Relaxed structures from a DFT study of C on N's site next to N on O's site in Si2N2O (Cmc21)

They can include metastable forms and reference structures, such as a clean host or a free molecule. Learned potentials proposed many of the starting structures, and made any amorphous part.

A periodic cell (CN64O31Si64, charge +1, net moment 1 μB), relaxed in HSE06:
160
Lattice="-4.4433 -8.2584 -9.7141 4.4433 8.2584 -9.7141 13.33 2.7528 0" pbc="T T T"
N 11.362 2.087 -17.772
N 1.967 -0.694 -17.737
N 6.382 2.069 -17.743
O 8.898 1.129 -17.237
O 13.336 3.882 -17.244
Si 1.576 0.818 -16.989
Si 7.322 0.835 -17.005
Si 10.474 0.826 -17.006
Si 11.76 3.584 -17.008
N 2.623 -2.073 -15.255
N 1.958 0.66 -15.319
N 6.93 0.688 -15.332
N 10.849 0.684 -15.336
N 2.479 3.407 -15.337
N 6.382 3.442 -15.311
N 11.398 3.436 -15.332
O 0.022 -1.182 -14.859
O 8.891 -1.119 -14.759
O 4.443 1.601 -14.8
O 8.887 4.334 -14.821
Si 1.581 -0.84 -14.553
Si 7.323 -0.792 -14.566
Si 10.473 -0.816 -14.57
Si 2.869 1.911 -14.565
Si 6.011 1.934 -14.563
Si 11.782 1.922 -14.586
Si 7.323 4.678 -14.56
Si 10.454 4.673 -14.581
C 5.831 -3.491 -12.985
N 1.831 -0.666 -12.866
N 6.866 -0.706 -12.905
N 10.852 -0.674 -12.905
N 2.493 2.061 -12.893
N 6.4 2.072 -12.892
N 11.39 2.076 -12.913
N 6.939 4.837 -12.889
N 10.803 4.834 -12.906
N 15.284 7.552 -12.914
N 2.419 -3.377 -12.791
O -0.025 -4.405 -12.381
O 8.876 1.1 -12.414
O 4.452 3.892 -12.388
O 13.299 3.972 -12.356
O 8.859 6.685 -12.371
O 4.287 -1.369 -12.259
Si 10.458 0.826 -12.163
Si 11.736 3.595 -12.157
Si 10.433 6.346 -12.15
Si -1.599 -4.688 -12.14
Si 1.538 -4.678 -12.09
Si 2.751 -1.855 -12.055
Si 5.819 -1.821 -12.09
Si 7.303 0.817 -12.14
Si 1.531 0.86 -12.12
Si 2.884 3.566 -12.146
Si 6.025 3.584 -12.134
Si 7.286 6.356 -12.134
N -1.965 -4.835 -10.472
N 6.864 -4.836 -10.508
N 6.355 -2.058 -10.476
N 6.941 0.685 -10.466
N 10.815 0.666 -10.489
N 2.517 3.429 -10.472
N 6.396 3.446 -10.457
N 11.347 3.42 -10.493
N 6.915 6.201 -10.462
N 10.845 6.191 -10.483
N 11.384 8.95 -10.471
N 15.287 8.926 -10.49
N 1.904 -4.825 -10.426
N 2.428 -2.066 -10.4
N 1.942 0.694 -10.45
O -0.022 -6.687 -9.954
O 4.404 -3.875 -9.954
O 8.87 -1.168 -9.966
O -0.018 -1.118 -9.96
O 8.881 4.388 -9.963
O 13.354 7.112 -9.959
O 4.466 1.604 -9.944
O 4.422 7.132 -9.942
Si 11.735 1.911 -9.753
Si -1.596 -6.346 -9.722
Si 1.548 -6.348 -9.696
Si 2.83 -3.577 -9.681
Si 5.979 -3.571 -9.72
Si 1.542 -0.8 -9.67
Si 7.306 -0.826 -9.713
Si 10.442 -0.842 -9.726
Si 2.896 1.927 -9.709
Si 6.032 1.94 -9.694
Si 7.312 4.699 -9.709
Si 10.456 4.679 -9.744
Si 5.997 7.438 -9.699
Si 11.781 7.438 -9.743
Si 14.929 7.421 -9.715
Si 16.176 10.182 -9.724
N 6.402 -3.427 -8.06
N 10.826 -0.699 -8.057
N 11.392 2.047 -8.078
N 10.865 4.807 -8.07
N 11.406 7.596 -8.078
N -1.954 -6.201 -8.045
N 2.487 -3.435 -8.008
N 1.956 -0.673 -8.012
N 6.94 -0.672 -8.04
N 2.563 2.088 -8.028
N 6.424 2.096 -8.019
N 6.987 4.844 -8.023
N 15.338 7.584 -8.05
O 13.392 3.921 -7.596
O -0.01 -4.366 -7.519
O 4.45 -1.609 -7.545
O 8.899 1.15 -7.516
O 8.935 6.648 -7.501
Si 11.836 3.548 -7.391
O 4.523 3.919 -7.37
Si 10.517 6.341 -7.359
Si -1.581 -4.695 -7.294
Si 1.561 -4.679 -7.268
Si 2.884 -1.925 -7.272
Si 6.02 -1.922 -7.292
Si 1.63 0.85 -7.281
Si 7.325 0.829 -7.276
Si 10.468 0.808 -7.307
Si 2.93 3.598 -7.262
Si 7.36 6.341 -7.256
Si 6.112 3.605 -7.227
N 11.513 3.363 -5.705
N 10.967 6.188 -5.709
N 2.54 -2.06 -5.593
N 6.386 -2.074 -5.619
N 10.854 0.648 -5.639
N 1.987 0.689 -5.606
N 6.938 0.684 -5.605
N 2.478 3.438 -5.613
N 6.649 3.454 -5.567
O 0.043 -1.197 -5.117
O 8.876 -1.145 -5.096
O 4.491 1.747 -5.069
Si 10.761 4.675 -5.034
Si 10.452 -0.856 -4.869
Si 1.603 -0.825 -4.856
Si 7.303 -0.83 -4.855
Si 11.807 1.849 -4.892
Si 2.887 1.95 -4.843
Si 6.086 1.962 -4.831
Si 7.426 4.723 -4.667
N 9.239 4.462 -4.275
N 1.889 -0.664 -3.168
N 6.918 -0.669 -3.187
N 11.374 2.025 -3.233
N 2.435 2.073 -3.186
N 6.429 2.106 -3.159
O 8.89 1.128 -2.68
O 13.197 3.967 -2.724
Si 11.647 3.521 -2.465
Si 7.315 0.832 -2.424
Si 10.452 0.785 -2.443
Si 1.473 0.852 -2.436
N 1.876 0.697 -0.761

A periodic cell (CN64O31Si64), relaxed in HSE06:
160
Lattice="-4.4433 -8.2584 -9.7141 4.4433 8.2584 -9.7141 13.33 2.7528 0" pbc="T T T"
N 11.373 2.073 -17.755
N 1.967 -0.697 -17.731
N 6.384 2.075 -17.748
O 8.899 1.131 -17.237
O 13.336 3.881 -17.234
Si 1.577 0.811 -16.983
Si 7.321 0.839 -17.008
Si 10.474 0.821 -16.999
Si 11.758 3.581 -17.008
N 2.623 -2.093 -15.255
N 1.964 0.652 -15.316
N 6.937 0.699 -15.335
N 10.852 0.681 -15.329
N 2.475 3.409 -15.335
N 6.382 3.448 -15.315
N 11.394 3.434 -15.33
O 0.027 -1.178 -14.851
O 8.893 -1.114 -14.774
O 4.446 1.61 -14.802
O 8.884 4.344 -14.817
Si 1.599 -0.864 -14.555
Si 7.32 -0.795 -14.573
Si 10.47 -0.819 -14.566
Si 2.869 1.909 -14.565
Si 6.015 1.938 -14.565
Si 11.788 1.921 -14.584
Si 7.317 4.684 -14.561
Si 10.456 4.673 -14.581
C 5.942 -3.509 -12.956
N 1.851 -0.671 -12.868
N 6.886 -0.679 -12.911
N 10.846 -0.675 -12.899
N 2.498 2.058 -12.893
N 6.403 2.084 -12.896
N 11.396 2.075 -12.911
N 6.933 4.842 -12.89
N 10.808 4.833 -12.906
N 15.276 7.543 -12.91
N 2.415 -3.377 -12.8
O -0.032 -4.417 -12.375
O 8.883 1.126 -12.401
O 4.448 3.894 -12.38
O 13.307 3.964 -12.359
O 8.858 6.681 -12.378
O 4.317 -1.391 -12.275
Si 10.461 0.83 -12.158
Si 11.742 3.594 -12.156
Si 10.432 6.346 -12.154
Si -1.606 -4.694 -12.137
Si 1.543 -4.67 -12.101
Si 2.782 -1.869 -12.07
Si 5.861 -1.856 -12.146
Si 1.541 0.849 -12.126
Si 7.307 0.826 -12.144
Si 2.878 3.564 -12.144
Si 6.022 3.589 -12.134
Si 7.282 6.361 -12.135
N 6.877 -4.857 -10.473
N -1.972 -4.836 -10.467
N 6.365 -2.064 -10.493
N 1.944 0.692 -10.452
N 6.94 0.691 -10.469
N 10.824 0.67 -10.485
N 2.508 3.425 -10.47
N 6.397 3.449 -10.459
N 11.352 3.424 -10.492
N 6.923 6.202 -10.461
N 10.841 6.193 -10.487
N 15.289 8.918 -10.481
N 11.374 8.951 -10.475
N 1.903 -4.821 -10.431
N 2.444 -2.063 -10.408
O 8.869 -1.153 -9.962
O -0.013 -1.12 -9.956
O 8.884 4.384 -9.964
O 13.346 7.111 -9.956
O -0.028 -6.681 -9.949
O 4.409 -3.88 -9.94
O 4.464 1.61 -9.946
O 4.429 7.102 -9.924
Si -1.604 -6.348 -9.719
Si 1.545 -6.342 -9.701
Si 2.837 -3.576 -9.688
Si 5.99 -3.577 -9.73
Si 1.551 -0.805 -9.677
Si 7.296 -0.829 -9.725
Si 10.441 -0.836 -9.721
Si 2.892 1.925 -9.708
Si 6.032 1.942 -9.696
Si 11.739 1.917 -9.744
Si 7.314 4.699 -9.707
Si 10.459 4.683 -9.74
Si 5.998 7.432 -9.691
Si 11.773 7.442 -9.743
Si 14.922 7.419 -9.711
Si 16.184 10.173 -9.713
N 6.403 -3.43 -8.059
N 10.828 -0.693 -8.053
N 11.387 2.058 -8.073
N 10.867 4.818 -8.073
N 11.396 7.604 -8.081
N -1.959 -6.201 -8.041
N 2.482 -3.431 -8.013
N 1.957 -0.672 -8.016
N 6.932 -0.672 -8.047
N 2.558 2.084 -8.027
N 6.418 2.095 -8.022
N 6.979 4.84 -8.025
N 15.325 7.576 -8.043
O 13.387 3.918 -7.609
O -0.013 -4.368 -7.518
O 4.448 -1.613 -7.534
O 8.894 1.145 -7.519
O 8.925 6.647 -7.53
Si 11.826 3.563 -7.368
O 4.512 3.915 -7.39
Si 10.506 6.348 -7.352
Si -1.585 -4.693 -7.291
Si 1.56 -4.676 -7.272
Si 2.879 -1.923 -7.272
Si 6.021 -1.926 -7.295
Si 1.619 0.847 -7.282
Si 7.319 0.829 -7.281
Si 10.467 0.817 -7.301
Si 2.924 3.592 -7.26
Si 6.103 3.604 -7.222
Si 7.357 6.332 -7.244
N 11.509 3.403 -5.696
N 10.944 6.21 -5.712
N 2.525 -2.057 -5.594
N 6.39 -2.076 -5.622
N 1.976 0.688 -5.607
N 6.928 0.68 -5.611
N 10.852 0.659 -5.635
N 2.48 3.435 -5.607
N 6.617 3.451 -5.571
O 0.025 -1.184 -5.119
O 8.876 -1.139 -5.097
O 4.479 1.726 -5.058
Si 10.675 4.698 -5.007
Si 1.582 -0.822 -4.854
Si 7.301 -0.827 -4.858
Si 10.454 -0.845 -4.867
Si 11.784 1.89 -4.884
Si 2.878 1.943 -4.836
Si 6.078 1.967 -4.837
Si 7.503 4.679 -4.66
N 9.184 4.33 -4.342
N 1.883 -0.663 -3.168
N 6.913 -0.669 -3.191
N 11.376 2.01 -3.219
N 2.415 2.07 -3.181
N 6.423 2.103 -3.162
O 8.889 1.107 -2.663
O 13.179 3.943 -2.691
Si 11.59 3.531 -2.454
Si 1.442 0.849 -2.428
Si 7.312 0.834 -2.427
Si 10.458 0.784 -2.439
N 1.872 0.692 -0.754

A periodic cell (CN64O31Si64, charge -1, net moment 1 μB), relaxed in HSE06:
160
Lattice="-4.4433 -8.2584 -9.7141 4.4433 8.2584 -9.7141 13.33 2.7528 0" pbc="T T T"
N 1.952 -0.672 -17.761
N 6.404 2.077 -17.756
N 11.381 2.058 -17.737
O 8.885 1.135 -17.233
O 13.324 3.897 -17.227
Si 1.57 0.832 -17.006
Si 7.311 0.825 -16.997
Si 10.458 0.817 -16.992
Si 11.749 3.577 -17.001
N 2.48 -2.057 -15.334
N 1.947 0.685 -15.33
N 6.929 0.676 -15.327
N 10.828 0.67 -15.32
N 2.493 3.431 -15.327
N 6.397 3.432 -15.324
N 11.365 3.433 -15.328
O -0.015 -1.137 -14.834
O 8.879 -1.136 -14.798
O 4.444 1.611 -14.802
O 8.879 4.373 -14.807
Si 1.554 -0.82 -14.579
Si 7.302 -0.838 -14.564
Si 10.456 -0.842 -14.562
Si 2.869 1.924 -14.571
Si 6.02 1.925 -14.567
Si 11.743 1.923 -14.578
Si 7.304 4.69 -14.567
Si 10.453 4.684 -14.575
C 6.256 -3.455 -12.868
N 2.542 -3.424 -12.904
N 1.899 -0.686 -12.902
N 6.918 -0.664 -12.894
N 10.853 -0.689 -12.898
N 2.492 2.061 -12.898
N 6.402 2.081 -12.896
N 11.382 2.07 -12.902
N 6.931 4.831 -12.895
N 10.837 4.826 -12.905
N 15.261 7.554 -12.892
O 0.033 -4.296 -12.363
O 8.896 1.139 -12.386
O 4.438 3.886 -12.379
O 13.321 3.915 -12.369
O 8.892 6.637 -12.376
O 4.392 -1.452 -12.3
Si -1.537 -4.683 -12.144
Si 1.597 -4.661 -12.143
Si 2.849 -1.901 -12.134
Si 5.956 -1.862 -12.096
Si 1.561 0.827 -12.141
Si 7.321 0.834 -12.14
Si 10.468 0.815 -12.148
Si 2.864 3.571 -12.141
Si 6.015 3.587 -12.141
Si 11.749 3.579 -12.148
Si 7.31 6.35 -12.144
Si 10.461 6.332 -12.147
N -1.933 -4.821 -10.471
N 1.973 -4.829 -10.473
N 2.456 -2.083 -10.47
N 1.954 0.674 -10.473
N 6.951 0.693 -10.464
N 10.84 0.674 -10.477
N 2.49 3.422 -10.468
N 6.389 3.439 -10.468
N 11.363 3.428 -10.481
N 6.935 6.19 -10.471
N 10.841 6.183 -10.477
N 11.374 8.937 -10.475
N 15.28 8.924 -10.461
N 6.927 -4.848 -10.435
N 6.367 -2.032 -10.424
O 4.445 -3.87 -9.951
O -0.008 -1.128 -9.959
O 13.328 7.106 -9.952
O 0.008 -6.637 -9.939
O 8.891 -1.136 -9.932
O 4.449 1.606 -9.942
O 8.88 4.365 -9.949
O 4.444 7.093 -9.925
Si -1.575 -6.34 -9.723
Si 1.579 -6.33 -9.713
Si 2.874 -3.576 -9.71
Si 6.03 -3.578 -9.72
Si 1.564 -0.828 -9.709
Si 7.32 -0.816 -9.696
Si 10.469 -0.834 -9.716
Si 2.873 1.918 -9.711
Si 6.022 1.931 -9.709
Si 11.747 1.924 -9.723
Si 7.306 4.689 -9.715
Si 10.455 4.678 -9.721
Si 6.015 7.447 -9.727
Si 11.757 7.431 -9.722
Si 14.903 7.423 -9.71
Si 16.2 10.177 -9.701
N 11.378 2.068 -8.057
N 10.845 4.825 -8.057
N 11.373 7.585 -8.056
N -1.952 -6.182 -8.044
N 2.495 -3.431 -8.037
N 6.391 -3.431 -8.036
N 1.948 -0.681 -8.042
N 6.942 -0.668 -8.024
N 10.846 -0.679 -8.042
N 2.491 2.067 -8.043
N 6.403 2.081 -8.038
N 6.925 4.833 -8.043
N 15.272 7.567 -8.036
O 0.004 -4.366 -7.518
O 4.441 -1.602 -7.515
O 8.897 1.148 -7.52
O 4.436 3.892 -7.533
O 13.332 3.892 -7.53
O 8.885 6.646 -7.538
Si -1.571 -4.68 -7.286
Si 1.578 -4.677 -7.282
Si 2.866 -1.922 -7.276
Si 6.016 -1.922 -7.287
Si 1.574 0.824 -7.276
Si 7.325 0.837 -7.276
Si 10.471 0.827 -7.279
Si 2.865 3.571 -7.281
Si 6.009 3.586 -7.286
Si 11.758 3.571 -7.297
Si 7.309 6.342 -7.293
Si 10.462 6.334 -7.304
N 2.48 -2.067 -5.61
N 6.393 -2.066 -5.613
N 1.968 0.681 -5.616
N 6.954 0.694 -5.604
N 10.85 0.676 -5.61
N 2.493 3.426 -5.611
N 6.371 3.448 -5.61
N 11.354 3.411 -5.648
N 10.844 6.187 -5.645
O 8.855 4.365 -5.225
O 0.001 -1.142 -5.112
O 8.888 -1.145 -5.1
O 4.459 1.603 -5.146
Si 7.317 -0.822 -4.859
Si 10.463 -0.826 -4.855
Si 6.017 1.934 -4.861
Si 7.31 4.692 -4.877
Si 10.428 4.667 -4.917
Si 1.565 -0.81 -4.835
Si 2.891 1.919 -4.847
Si 11.763 1.936 -4.835
N 1.98 -0.667 -3.186
N 6.93 -0.677 -3.189
N 11.375 2.031 -3.173
N 2.612 2.061 -3.17
N 6.391 2.083 -3.188
N 13.319 4.018 -2.787
O 8.88 1.129 -2.657
Si 1.527 0.877 -2.454
Si 7.307 0.83 -2.432
Si 10.459 0.816 -2.423
Si 11.81 3.565 -2.413
N 1.967 0.679 -0.763

A periodic cell (CN64O31Si64, charge +1, net moment 1 μB), relaxed in DD-r2SCAN (31.1% exact exchange):
160
Lattice="-4.4162 -8.2106 -9.6588 4.4162 8.2106 -9.6588 13.2486 2.7369 0" pbc="T T T"
N 11.297 2.07 -17.669
N 1.949 -0.694 -17.635
N 6.337 2.053 -17.641
O 13.254 3.859 -17.151
O 8.843 1.122 -17.144
Si 1.565 0.812 -16.894
Si 7.278 0.829 -16.91
Si 10.409 0.82 -16.91
Si 11.688 3.562 -16.912
N 2.612 -2.061 -15.168
N 1.94 0.656 -15.232
N 6.891 0.684 -15.245
N 10.777 0.679 -15.248
N 2.468 3.387 -15.249
N 6.336 3.422 -15.223
N 11.333 3.416 -15.244
O 0.021 -1.181 -14.779
O 8.834 -1.117 -14.68
O 4.415 1.587 -14.72
O 8.832 4.303 -14.741
Si 1.57 -0.838 -14.472
Si 7.277 -0.791 -14.485
Si 10.406 -0.814 -14.488
Si 2.851 1.897 -14.483
Si 5.972 1.92 -14.481
Si 11.71 1.908 -14.504
Si 7.279 4.647 -14.478
Si 10.389 4.642 -14.499
C 5.799 -3.477 -12.909
N 1.813 -0.666 -12.793
N 6.827 -0.706 -12.832
N 10.78 -0.675 -12.831
N 2.482 2.044 -12.82
N 6.355 2.056 -12.818
N 11.325 2.059 -12.839
N 6.901 4.805 -12.815
N 10.731 4.802 -12.832
N 15.184 7.503 -12.84
N 2.404 -3.361 -12.719
O -0.027 -4.382 -12.316
O 8.821 1.093 -12.349
O 4.424 3.869 -12.322
O 13.217 3.95 -12.289
O 8.805 6.647 -12.305
O 4.259 -1.366 -12.196
Si -1.591 -4.663 -12.072
Si 7.258 0.811 -12.073
Si 10.392 0.819 -12.095
Si 1.52 0.853 -12.052
Si 2.866 3.544 -12.078
Si 5.986 3.562 -12.067
Si 11.664 3.573 -12.089
Si 7.241 6.318 -12.066
Si 10.368 6.308 -12.082
Si 1.526 -4.653 -12.022
Si 2.732 -1.847 -11.987
Si 5.782 -1.812 -12.023
N -1.948 -4.808 -10.412
N 1.886 -4.797 -10.366
N 6.827 -4.809 -10.447
N 6.309 -2.047 -10.416
N 1.924 0.689 -10.39
N 6.904 0.68 -10.406
N 10.742 0.662 -10.429
N 2.507 3.408 -10.412
N 6.351 3.425 -10.397
N 11.282 3.4 -10.432
N 6.877 6.165 -10.402
N 10.773 6.155 -10.423
N 11.32 8.898 -10.411
N 15.188 8.874 -10.429
N 2.417 -2.054 -10.341
O -0.023 -6.653 -9.902
O 4.376 -3.858 -9.901
O 8.814 -1.167 -9.914
O -0.019 -1.117 -9.908
O 4.439 1.588 -9.893
O 8.826 4.358 -9.912
O 4.395 7.086 -9.889
O 13.272 7.066 -9.907
Si -1.586 -6.313 -9.668
Si 5.94 -3.555 -9.665
Si 7.262 -0.825 -9.659
Si 10.376 -0.841 -9.672
Si 2.879 1.912 -9.655
Si 11.662 1.896 -9.699
Si 10.391 4.649 -9.689
Si 7.267 4.668 -9.656
Si 11.71 7.392 -9.689
Si 14.837 7.375 -9.661
Si 16.077 10.12 -9.669
Si 1.537 -6.315 -9.643
Si 2.812 -3.56 -9.627
Si 1.531 -0.798 -9.616
Si 5.994 1.925 -9.64
Si 5.958 7.392 -9.645
N -1.937 -6.17 -7.999
N 2.476 -3.419 -7.962
N 6.357 -3.412 -8.013
N 1.937 -0.673 -7.965
N 6.902 -0.673 -7.994
N 10.753 -0.699 -8.011
N 11.326 2.031 -8.031
N 2.553 2.071 -7.982
N 6.378 2.079 -7.973
N 6.948 4.812 -7.977
N 10.793 4.775 -8.023
N 11.342 7.548 -8.032
N 15.238 7.535 -8.004
O 13.309 3.897 -7.557
O -0.011 -4.341 -7.481
O 4.422 -1.6 -7.507
O 8.843 1.143 -7.477
O 8.88 6.611 -7.466
Si -1.572 -4.669 -7.253
Si 5.981 -1.913 -7.251
Si 10.403 0.801 -7.267
Si 11.763 3.526 -7.349
O 4.495 3.896 -7.331
Si 10.451 6.303 -7.319
Si 1.549 -4.654 -7.227
Si 2.866 -1.916 -7.232
Si 1.618 0.843 -7.24
Si 7.28 0.822 -7.236
Si 2.912 3.575 -7.222
Si 6.074 3.582 -7.188
Si 7.315 6.303 -7.217
N 11.448 3.345 -5.671
N 10.892 6.151 -5.676
N 6.341 -2.063 -5.587
N 2.53 -2.049 -5.56
N 10.782 0.644 -5.606
N 1.97 0.684 -5.573
N 6.899 0.678 -5.573
N 2.465 3.417 -5.58
N 6.606 3.432 -5.536
O 0.043 -1.195 -5.094
O 8.821 -1.143 -5.072
O 4.463 1.735 -5.045
Si 10.698 4.647 -5.002
Si 11.736 1.835 -4.865
Si 10.387 -0.854 -4.842
Si 1.592 -0.824 -4.83
Si 7.258 -0.829 -4.828
Si 2.87 1.936 -4.816
Si 6.048 1.948 -4.805
Si 7.377 4.694 -4.642
N 9.181 4.427 -4.251
N 1.871 -0.665 -3.15
N 6.881 -0.669 -3.168
N 11.311 2.008 -3.214
N 2.423 2.056 -3.168
N 6.385 2.089 -3.14
O 8.837 1.122 -2.67
O 13.116 3.944 -2.711
Si 11.577 3.497 -2.451
Si 1.462 0.845 -2.423
Si 7.272 0.825 -2.411
Si 10.389 0.779 -2.431
N 1.858 0.692 -0.756

A periodic cell (CN64O31Si64), relaxed in DD-r2SCAN (31.1% exact exchange):
160
Lattice="-4.4162 -8.2106 -9.6588 4.4162 8.2106 -9.6588 13.2486 2.7369 0" pbc="T T T"
N 11.31 2.056 -17.655
N 1.951 -0.697 -17.631
N 6.341 2.059 -17.647
O 8.845 1.125 -17.145
O 13.256 3.858 -17.142
Si 1.568 0.805 -16.889
Si 7.278 0.833 -16.913
Si 10.41 0.815 -16.904
Si 11.688 3.558 -16.913
N 2.613 -2.081 -15.17
N 1.948 0.648 -15.229
N 6.901 0.694 -15.249
N 10.781 0.677 -15.242
N 2.466 3.389 -15.248
N 6.338 3.427 -15.229
N 11.331 3.413 -15.244
O 0.028 -1.176 -14.773
O 8.838 -1.112 -14.696
O 4.419 1.596 -14.723
O 8.831 4.314 -14.738
Si 1.589 -0.861 -14.475
Si 7.276 -0.794 -14.493
Si 10.405 -0.817 -14.486
Si 2.853 1.895 -14.485
Si 5.978 1.924 -14.485
Si 11.718 1.906 -14.503
Si 10.392 4.642 -14.501
Si 7.275 4.654 -14.48
C 5.909 -3.494 -12.881
N 1.835 -0.671 -12.796
N 6.848 -0.679 -12.839
N 10.775 -0.675 -12.826
N 2.488 2.041 -12.82
N 6.36 2.068 -12.823
N 11.333 2.059 -12.838
N 6.897 4.81 -12.818
N 10.737 4.8 -12.833
N 15.178 7.495 -12.837
N 2.403 -3.36 -12.73
O -0.032 -4.393 -12.312
O 8.829 1.119 -12.337
O 4.421 3.871 -12.316
O 13.226 3.942 -12.293
O 8.805 6.642 -12.313
O 4.291 -1.386 -12.213
Si -1.596 -4.669 -12.07
Si 5.824 -1.847 -12.079
Si 1.531 0.843 -12.059
Si 7.263 0.82 -12.077
Si 10.397 0.823 -12.091
Si 2.862 3.542 -12.078
Si 5.985 3.567 -12.068
Si 11.672 3.572 -12.089
Si 7.239 6.323 -12.068
Si 10.369 6.308 -12.087
Si 1.533 -4.645 -12.035
Si 2.765 -1.86 -12.004
N -1.954 -4.808 -10.408
N 1.887 -4.793 -10.373
N 6.842 -4.83 -10.414
N 6.321 -2.052 -10.433
N 1.928 0.688 -10.394
N 6.904 0.686 -10.41
N 10.753 0.666 -10.426
N 2.499 3.405 -10.411
N 6.353 3.428 -10.401
N 11.289 3.404 -10.433
N 6.887 6.166 -10.403
N 10.771 6.157 -10.428
N 11.311 8.899 -10.416
N 15.192 8.866 -10.422
N 2.435 -2.051 -10.35
O -0.026 -6.647 -9.898
O 4.383 -3.863 -9.889
O 8.816 -1.151 -9.911
O -0.013 -1.118 -9.905
O 4.437 1.595 -9.896
O 8.831 4.354 -9.913
O 4.403 7.056 -9.873
O 13.265 7.065 -9.906
Si -1.592 -6.314 -9.665
Si 5.954 -3.56 -9.677
Si 7.254 -0.828 -9.672
Si 10.377 -0.834 -9.668
Si 2.877 1.911 -9.655
Si 11.669 1.903 -9.69
Si 7.271 4.668 -9.654
Si 10.395 4.653 -9.687
Si 11.703 7.396 -9.69
Si 14.831 7.373 -9.658
Si 16.087 10.111 -9.659
Si 1.536 -6.308 -9.649
Si 2.821 -3.558 -9.635
Si 1.541 -0.803 -9.624
Si 5.995 1.927 -9.644
Si 5.962 7.386 -9.639
N -1.941 -6.169 -7.996
N 2.473 -3.415 -7.968
N 6.359 -3.414 -8.014
N 1.941 -0.673 -7.971
N 6.896 -0.673 -8.003
N 10.757 -0.693 -8.007
N 11.323 2.042 -8.027
N 2.549 2.067 -7.982
N 6.373 2.079 -7.978
N 6.942 4.808 -7.981
N 10.797 4.787 -8.028
N 15.227 7.527 -7.998
N 11.334 7.555 -8.035
O 13.306 3.895 -7.571
O -0.012 -4.343 -7.481
O 4.422 -1.604 -7.497
O 8.84 1.138 -7.482
O 8.871 6.61 -7.496
O 4.485 3.893 -7.353
Si -1.574 -4.668 -7.252
Si 5.984 -1.917 -7.256
Si 10.402 0.811 -7.261
Si 11.756 3.541 -7.327
Si 10.442 6.31 -7.313
Si 1.55 -4.65 -7.233
Si 2.863 -1.914 -7.233
Si 1.609 0.84 -7.243
Si 7.275 0.823 -7.242
Si 2.908 3.57 -7.221
Si 6.065 3.582 -7.184
Si 7.315 6.294 -7.206
N 11.446 3.384 -5.663
N 10.87 6.173 -5.679
N 6.347 -2.065 -5.59
N 2.517 -2.046 -5.563
N 1.959 0.684 -5.576
N 6.891 0.675 -5.58
N 10.781 0.655 -5.603
N 2.47 3.415 -5.576
N 6.572 3.43 -5.541
O 0.026 -1.183 -5.097
O 8.822 -1.137 -5.075
O 4.452 1.712 -5.035
Si 10.61 4.668 -4.979
Si 11.715 1.875 -4.859
Si 1.573 -0.821 -4.83
Si 7.258 -0.825 -4.833
Si 10.389 -0.843 -4.842
Si 2.862 1.929 -4.811
Si 6.041 1.952 -4.812
Si 7.457 4.648 -4.638
N 9.126 4.297 -4.325
N 1.867 -0.664 -3.151
N 6.877 -0.669 -3.173
N 11.315 1.993 -3.201
N 2.406 2.053 -3.164
N 6.38 2.086 -3.145
O 8.836 1.101 -2.654
O 13.1 3.92 -2.68
Si 1.435 0.842 -2.416
Si 7.27 0.828 -2.416
Si 10.394 0.778 -2.428
Si 11.524 3.507 -2.441
N 1.857 0.687 -0.75
